Simulation summary

[r²SCAN] amorphous InGaZnO4 of low density (4.75 g/cm³), Ga atom (bonded to 4 O; 3.98 Å from the defect) at an O vacancy holding one H (charge -1; as H on metal; the missing O was bonded to 1 Ga and 2 Zn; nearest metals Ga at 1.8 Å, Zn at 2.3 Å, Zn at 2.7 Å, In at 3.1 Å and Ga at 3.8 Å) (remark: such values missed their lab check; a learned potential made the glass; metals trap two of the electrons, and in HSE06 such forms are almost never as stable as charge +1): gallium-71 quadrupolar coupling C_Q = 35.4 MHz, η (EFG) = 0.20